[r2SCAN] CuF₆MgNa (P312): mean Bader basin volume (Na) = 8.4 Å³, mean Bader basin volume (Cu) = 7.0 Å³, mean Bader basin volume (Mg) = 4.5 Å³, mean Bader basin volume (F) = 15.0 Å³
[r2SCAN] BaGaPdZn₂ (P4/mmm): mean Bader charge (Ba) = 1.13 e, mean Bader charge (Pd) = -1.03 e, mean Bader charge (Zn) = -0.01 e, mean Bader charge (Ga) = -0.07 e